With PBEsol ΔSCF on r2SCAN+rVV10 geometries, we obtain for an O atom (in CO; bonded to C) of reacted CO (inserted into a surface Si-Si bond) on Si(100)-(2×1) with two F atoms per dimer, one at each end (at a coverage of 0.85/nm²) (remark: other products may be lower; less sure, as electrons probably drifted into a level that the hole pulls down) a core-level O 1s binding energy (from the vacuum level of the adsorbate-free surface, calibrated to one measured line) of 536.99 eV.

Calculations on the reaction MoO2Br* + H2 → MoHOBr(OH)* on β-Si3N4(0001) with 6.0 OH and 6.0 NH per nm², carrying the product of O-H* + MoO2Br2 → O-MoO2Br* + HBr (1.50 nm² supercell) with ωB97M-V//r2SCAN+rVV10 with a CCSD(T) cluster correction (remark: not checked against measurements; the reference surface relaxed to a lower form; the slab has a lower form) yield a transition-state energy (relative to the separated reactants) of 1.70 eV and a reaction energy (from the separated reactants to the adsorbed products) of 0.36 eV.

Calculations on an O atom (bonded to 2 In and 2 Zn; to 2 In and 1 Zn without the defect; 2.94 Å from the defect) at interstitial H (charge +1; as a hydroxyl; nearest metals Zn at 2.5 Å, Zn at 2.5 Å, Zn at 2.6 Å, Zn at 2.6 Å and Zn at 2.6 Å) in amorphous indium-zinc oxide (1:3 In:Zn) with r²SCAN (remark: not checked against measurements; a learned potential made the glass; includes a lasting rearrangement of the glass; without the cell's charged background, about 0.2 eV higher per unit of positive charge; with the core hole its sign may differ) yield an initial-state O 1s binding-energy shift (relative to its element's mean in the defect-free film) of -0.20 eV and an initial-state O 1s binding-energy shift (relative to the same atom without the defect) of 0.04 eV.

With HSE06 on r2SCAN geometries, we obtain for an O atom (of a hydroxyl; neighbours Zn at 2.03 Å (which has 5 O), In at 2.10 Å (5 O), Zn at 2.32 Å (6 O); H at 0.990 Å; 0.99 Å from the defect) at an O vacancy holding two H (charge +2; as one H on metal and a hydroxyl; the missing O was bonded to 3 In and 1 Ga; nearest metals Ga at 1.8 Å, In at 2.3 Å, In at 2.5 Å, In at 2.5 Å and Ga at 3.6 Å) in amorphous In-Ga-Zn oxide (In:Ga:Zn = 2:1:2) (remark: such values missed their lab check; a learned potential made the glass; the sign means little, as η is near 1) a quadrupole coupling C_Q of ¹⁷O of 5.09 MHz and a field-gradient asymmetry η of 0.96.